First-principles data

RPBE on r2SCAN geometries predicts that amorphous Ni$_{60}$Nb$_{40}$ with an Nb vacancy (avg. over sites) (remark: not checked against measurements; a learned potential made the glass; only 2 sites gave a value; sites were chosen for an easy hop of the host's atom) has a barrier for a neighbouring Nb atom to hop in of 0.84 eV.
RPBE on r2SCAN geometries gives amorphous NbN with an Nb vacancy (avg. over sites) (remark: not checked against measurements; a learned potential made the glass; sites were chosen for an easy hop of the host's atom) a barrier for a neighbouring Nb atom to hop in of 1.44 eV.